DFT results

PBE+D3(BJ) predicts that a two-dimensional (2D) nanosheet of α-SnO (P4/nmm) (2-layer) has an energy of cleavage of 0.57 J m⁻².
rev-vdW-DF2 gives a two-dimensional (2D) nanosheet of BN (P-6m2) (3-layer) an energy of cleavage of 0.38 J m⁻².
r²SCAN+D3(BJ) predicts that a two-dimensional (2D) nanosheet of Ga₅InTe₆ (Cm) (2-layer) has an energy of cleavage of 0.25 J m⁻².
PET-OMat-S+D3(BJ) (machine-learned potential) predicts that a sheet of SnPtSSe3 (Pm) (4 layers) has an energy of cleavage of 0.52 J m⁻².
PBE+D3(BJ) predicts that a two-dimensional (2D) nanosheet of MoSSe (P-3m1) (3-layer) has an energy of cleavage of 0.59 J m⁻².
PBE+D3(BJ) predicts that a sheet of Sn4S5Se3 (Pm) (2 layers) has an energy of cleavage of 0.34 J m⁻².
PET-OMAD-S+D3(BJ) (machine-learned potential) gives a two-dimensional (2D) nanosheet of GaInS₂ (P-3m1) (thickness 1 layer) an energy of cleavage of 0.45 J m⁻².
vdW-DF-cx predicts that a sheet of In2SbBi (P4mm) (1 layer) has an energy of cleavage of 0.76 J m⁻².
rev-vdW-DF2 gives a sheet of Fe2PBr (P4mm) (1 layer) an energy of cleavage of 0.50 J m⁻².
PBE+D3(BJ) gives a sheet of WSSe (R3m) (2 layers) an energy of cleavage of 0.63 J m⁻².
PBE+D3(BJ) gives a two-dimensional (2D) nanosheet of WMoNbS₆ (P1) (2-layer) an energy of cleavage of 0.65 J m⁻².
PET-OMat-S+D3(BJ) (machine-learned potential) gives a two-dimensional (2D) nanosheet of shcherbinaite (V₂O₅) (thickness 1 layer) an energy of cleavage of 0.43 J m⁻².
SevenNet-l3i5+D3(BJ) (machine-learned potential) predicts that a sheet of Hf2PS2Cl (Pm) (1 layer) has an energy of cleavage of 0.36 J m⁻².
PET-OMAD-S+D3(BJ) (machine-learned potential) predicts that a two-dimensional (2D) nanosheet of rhombohedral InSe (thickness 1 layer) has an energy of cleavage of 0.50 J m⁻².
r²SCAN+D3(BJ) gives a two-dimensional (2D) nanosheet of W₂SSe₃ (Pmc2₁) (thickness 1 layer) an energy of cleavage of 0.46 J m⁻².
SevenNet-0+D3(BJ) (machine-learned potential) gives a sheet of GaGeTe (R-3m) (1 layer) an energy of cleavage of 0.30 J m⁻².
revPBE+D3 predicts that a two-dimensional (2D) nanosheet of Sb₂Te₃ (R-3m) (2-layer) has an energy of cleavage of 0.44 J m⁻².
PBE+D3(BJ) predicts that a sheet of Zr3HfSe8 (Pmm2) (2 layers) has an energy of cleavage of 0.41 J m⁻².
rVV10 predicts that a two-dimensional (2D) nanosheet of orthorhombic GeS (2-layer) has an energy of cleavage of 0.55 J m⁻².
rev-vdW-DF2 gives a sheet of GeGa2Te4 (R3m) (2 layers) (remark: doubtful) an energy of cleavage of 0.34 J m⁻².
rev-vdW-DF2 predicts that a two-dimensional (2D) nanosheet of SnPbO₂ (P4mm) (2-layer) has an energy of cleavage of 0.56 J m⁻².
PBE+D3(BJ) gives a two-dimensional (2D) nanosheet of claudetite (As₂O₃) (P2₁/c) (thickness 1 layer) an energy of cleavage of 0.30 J m⁻².
rev-vdW-DF2 gives a sheet of alpha-SnSe (Pnma) (4 layers) (remark: doubtful) an energy of cleavage of 0.46 J m⁻².
PBE+D3(BJ) gives a two-dimensional (2D) nanosheet of In₂SeS (P-3m1) (thickness 1 layer) an energy of cleavage of 0.30 J m⁻².
r²SCAN+rVV10 predicts that a two-dimensional (2D) nanosheet of SnGeSeTe (Pm) (thickness 1 layer) has an energy of cleavage of 0.40 J m⁻².
rev-vdW-DF2 gives a sheet of SnPS3 (R-3) (1 layer) an energy of cleavage of 0.25 J m⁻².
LDA gives a two-dimensional (2D) nanosheet of C (R-3m) (2-layer) (remark: doubtful: the pseudopotential, basis or grid may have caused an error) an energy of cleavage of 0.29 J m⁻².
MACE-MPA-0+D3(BJ) (machine-learned potential) predicts that a two-dimensional (2D) nanosheet of AlSe (C2/m) (2-layer) has an energy of cleavage of 0.29 J m⁻².
PBE+D3(BJ) predicts that a two-dimensional (2D) nanosheet of Bi₂PCl₂I (Pmn2₁) (2-layer) has an energy of cleavage of 0.31 J m⁻².
PBE+D3(BJ) gives a sheet of SnPtS4 (P2/m) (1 layer) an energy of cleavage of 0.42 J m⁻².
PBE+D3(BJ) predicts that a two-dimensional (2D) nanosheet of SnTaS₄ (P2/m) (2-layer) has an energy of cleavage of 0.42 J m⁻².
LDA predicts that a two-dimensional (2D) nanosheet of rhombohedral MoS₂ (thickness 1 layer) has an energy of cleavage of 0.33 J m⁻².